First-principles data

Calculations on tetragonal Ti3AuRh2 (space group P4/mmm) with DFT (LDA) (remark: doubtful: it includes the strain energy of another functional's geometry) yield a formation energy of -0.6 eV/atom.
With PET-OMAD-S (machine-learned potential), we obtain for orthorhombic Ti3Ta6MoW2 (space group Immm) a formation energy of 0.0 eV/atom.
With DFT (r2SCAN), we obtain for tetragonal IrCoNi2Si2 (space group P4mm) a formation energy of -0.4 eV/atom.
With DFT-PBEsol, we obtain for monoclinic TaMn2S6 (space group C2/m) (remark: doubtful: it includes the strain energy of another functional's geometry) a formation energy of -0.9 eV/atom.
Calculations on monoclinic In5Al3Sb8 (space group Cm) with DFT (r2SCAN) yield a formation energy of -0.2 eV/atom.
With OFR2, we obtain for TiZrCrRu (space group P4mm) a formation energy of -0.3 eV/atom.
With DFT (LDA), we obtain for Hg4ZnSe2Te3 (space group R3m) (remark: doubtful: it includes the strain energy of another functional's geometry) a formation energy of -0.2 eV/atom.
Calculations on orthorhombic CuNiCrS4 (space group I222) with DFT (LDA) (remark: doubtful: it includes the strain energy of another functional's geometry) yield a formation energy of -0.5 eV/atom.
With MACE-MPA-0 (machine-learned potential), we obtain for tetragonal MgLaPd2Si (space group I-4m2) a formation energy of -0.7 eV/atom.
With DFT (r2SCAN), we obtain for CaGaPO (space group P3m1) a formation energy of -1.8 eV/atom.
Calculations on tetragonal BaRhCoP2 (space group I-4m2) with hybrid DFT (HSE06) yield a formation energy of -0.9 eV/atom.
Calculations on TiCu2Zn (space group Fm-3m) with DFT (r2SCAN) yield a formation energy of -0.2 eV/atom.
With SevenNet-l3i5 (machine-learned potential), we obtain for AlAsS3Se (space group P1) a formation energy of -0.4 eV/atom.
Calculations on triclinic TaVS5 (space group P-1) with DFT-PBEsol yield a formation energy of -0.8 eV/atom.
Calculations on trigonal BaSnV2O8 (space group P-3m1) with BEEF-vdW yield a formation energy of -2.5 eV/atom.
With rMS-RPBEl, we obtain for tetragonal ZnNi2In (space group P4/mmm) a formation energy of -0.1 eV/atom.